Calculated properties

RbUS2 (R-3m) / DFT (PBE) / net magnetic moment μ: 0.00 Bohr magnetons per atom
Tl2HgTe2 (Ibam) / r2SCAN+rVV10 / net magnetic moment μ: 0.00 Bohr magnetons per atom